binary-encounter-Bethe (BEB) theory on Hartree-Fock orbitals with an ωB97M-V threshold predicts that gaseous GaCl2(SMe) (name: dichloro(methanethiolato)gallium) (remark: not checked against measurements) has a total electron-impact ionization cross section at 10 eV of 0.0320 Å², a total electron-impact ionization cross section at 12 eV of 0.424 Å², a total electron-impact ionization cross section at 15 eV of 2.03 Å², a total electron-impact ionization cross section at 20 eV of 5.57 Å², a total electron-impact ionization cross section at 30 eV of 10.3 Å² and a total electron-impact ionization cross section at 50 eV of 14.1 Å².
binary-encounter-Bethe (BEB) theory on Hartree-Fock orbitals with an ωB97M-V threshold predicts that gaseous SnH3(NHtBu) (name: (tert-butylamido)trihydridotin) (remark: not checked against measurements) has a total electron-impact ionization cross section at 10 eV of 0.283 Å², a total electron-impact ionization cross section at 12 eV of 0.633 Å², a total electron-impact ionization cross section at 15 eV of 2.34 Å², a total electron-impact ionization cross section at 20 eV of 6.39 Å², a total electron-impact ionization cross section at 30 eV of 12.3 Å² and a total electron-impact ionization cross section at 50 eV of 16.9 Å².